With DFT (LDA), we obtain for ordered Sc0.5In0.5N [#166] a hole mass (harmonic mean over directions) of 0.407 m_e.
Calculations on a 2D form of 1T-SnSSe (2 layers) with r2SCAN+rVV10 yield a hole mass (harmonic mean over directions) of 0.411 m_e.